DFT results

At the PBEsol level, Zr2NbN3 (#164) (+2% biaxial strain parallel to (0001)) shows a strain normal to the (0001) plane of -1.793 %.
According to LDA, In3Al3PAs5 (P3m1) (+1.5% biaxial strain in the (0001) plane) has a strain normal to the (0001) plane of -0.851 %.
According to LDA, Ti5Al2C3 MAX phase (+2% biaxial strain parallel to (0001)) has a strain normal to the (0001) plane of -0.964 %.
According to PBEsol, ordered K1.5Li1.5P0.5As0.5 (#160) (+1.6% biaxial strain parallel to (0001)) has a strain normal to the (0001) plane of -0.957 %.
According to PBE+D3(BJ), Janus SnSSe (P3m1) (-1.5% biaxial strain in the (0001) plane) has a strain normal to the (0001) plane of 1.370 %.
At the PBE level, Ta4MnS8 (#194) (-1.2% biaxial strain parallel to (0001)) shows a strain normal to the (0001) plane of 0.515 %.
According to LDA, NiCo5Pd2 (#156) (-1.5% biaxial strain parallel to (0001)) has a strain normal to the (0001) plane of 1.093 %.
According to PBE+D3(BJ), ordered W0.5Mo0.5S2 (#187) (+1.5% biaxial strain parallel to (0001)) has a strain normal to the (0001) plane of -0.488 %.